Simulation summary

Q: What does HSE give for As1 Ca2 I2 Mg2 P1 [P2/m] (remark: doubtful: the cell and its end members may not have kept one structure)?
A: The E_mix (ref. Ca₄PAsI₂ and Mg₄PAsI₂, both P2/m) is -2.013 meV/atom.